crystal; symmetry; method; free f ion's effective moment at 300 K [μB]
CsNdTe2 (cesium neodymium telluride); R-3m; the free ion's multiplets; 3.7
Yb2CrO6 (ytterbium chromium oxide); C2/c; the free ion's multiplets; 4.5